DFT results

When Cd₄S₃Te (P3m1) is calculated with MACE-MPA-0 (machine-learned potential), the heat of formation is -0.57 eV per atom.
We ran LDA on SnGe5Se2Te4 (Cm) (+2% uniaxial strain along [001]) and found that its strain energy per atom is 3.285 meV per atom and its applied uniaxial stress (σ > 0 for tension) is 1.953 GPa.
When SrH₄As₂O₈ (P-1) is calculated with HSE06@PBE, the calculated band gap E_g is 5.67 eV.
When Fe₂PtNi (Pmm2) is calculated with LDA (remark: doubtful: it includes the strain energy of another functional's geometry), the heat of formation is -0.04 eV per atom.
When InGa5P6 (Cm) (+1.5% biaxial strain in the (001) plane) is calculated with PBE (remark: without LO-TO splitting), the maximum zone-center phonon frequency (no LO-TO splitting) is 356 cm^-1.
We ran LDA (VWN) on WMoSe₂Te₂ (P-6m2) (+0.5% biaxial strain in the (0001) plane) and found that its calculated band gap E_g is 0.38 eV.
When B2 CoAl (Pm-3m) is calculated with r2SCAN (remark: doubtful: it includes the strain energy of another functional's geometry), the relative energy E_rel (reference: Cm structure) is -259.2 meV per atom.
We ran PBEsol on a sheet of AlCl₃ (+2% biaxial strain in its plane) and found that its strain energy per atom is 4.665 meV per atom and its mean in-plane 2D stress (positive = tensile) is 0.997 N/m.
We ran EAM (force field) on Fe5Co3Ni2 (Cmmm) (remark: doubtful: it relaxed to a cell whose proportions differ from the given one's by over 8%) and found that its atomic volume is 11.4 A^3/atom.
When Sn₃SeTe₂ (P-3m1) (-2.25% biaxial strain in the (0001) plane) is calculated with PBE, the atomic volume is 30.7 A^3/atom.
When GeBi₂Se₂Te₂ (Imm2) is calculated with MACE-MPA-0 (machine-learned potential), the lowest zone-center optical phonon frequency (negative if imaginary) is -111.2 cm^-1.
When Ag₂MgHgAs₂S₆ (P1) (+0.75% uniaxial strain along [100]) is calculated with r2SCAN, the effective mass of electrons is 0.53 m_0.
We ran PW91 on a sheet of InSbSe₂Te (on the lattice of BiSbSe2Te) (remark: doubtful) and found that its electron affinity is 5.03 eV.
When a sheet of As₂Se₃ is calculated with PBEsol, the average nearest-neighbour interatomic distance is 2.405 Å, the separation of the outermost nuclei along the surface normal is 5.263 Å, the cell parameter a is 5.599 Å, the lattice parameter b is 8.414 Å and the average of the 2 shortest interatomic distances from the Se site is 2.422 Å.
When ZrMoN₂ (P-3m1) is calculated with SevenNet-0 (machine-learned potential), the elastic constant C44 is 88.13 GPa.
When RhPtAl₂ (P4/mmm) (-0.75% biaxial strain in the (001) plane) is calculated with PET-MAD-S 1.6 (machine-learned potential) (remark: without LO-TO splitting), the maximum zone-center phonon frequency (no LO-TO splitting) is 393 cm^-1.
When NbWCN (Pmma) (-4.5% biaxial strain in the (001) plane, other dimensions held) is calculated with r2SCAN (remark: doubtful), the strain energy per atom is 127.5 meV per atom.
When V₂CSi (Pmmn) (at 3 GPa) is calculated with PBEsol (remark: doubtful: it relaxed to a cell whose proportions differ from the given one's by over 8%), the atomic volume is 11.3 A^3/atom.
When a sheet of GaSe is calculated with r2SCAN, the calculated band gap E_g is 2.49 eV.
When CoNiAl₂ (Pmmm) is calculated with MEAM (force field), the total-energy difference E − E(ordered P2/m) is 0.450 meV per atom.
We ran PBE on marcasite-type OsAs₂ and found that its K_0 is 165 GPa.
When GaN (P6₃/mmc) is calculated with PBE (remark: doubtful), the average high-frequency dielectric constant is 6.718 and the long-wavelength index of refraction (isotropic average) is 2.592. In experiments on GaN (wurtzite, P63mc), the electronic permittivity is 5.35 (high-frequency) and the refractive index is 2.33 (visible range).
We ran PET-OMat-S (machine-learned potential) on Ni₃AgCu₂Sn₂ (Pmm2) (+1.2% biaxial strain in the (001) plane) and found that its strain energy per atom is 1.745 meV per atom and its average of the two in-plane principal stresses (tension taken as positive) is 1.598 GPa.
When Ga₄PBi₂Sb (I-42m) is calculated with HSE03, the calculated band gap E_g is 0.00 eV.